formula  space group  system  theory  avg. 1NN radial relaxation around the defect (+ outward, − inward) [Å]  maximum change in position of a host atom [Å]
Ti3CN2  P-3m1  neutral Ti vacancy (next to 6 N), 24-atom cell  DFT-r2SCAN  0.087  0.087
SiO2  P3121  neutral O vacancy, 27-atom cell  DFT (LDA)  -0.311  0.669
GeSi2N4  Pm  neutral N vacancy (site 7 of 8), 28-atom cell  DFT-PBE  -0.090  0.155
GaAl6As7  Cm  neutral As on the Al site (site 3 of 6), 42-atom cell  DFT-PBE  0.137  0.141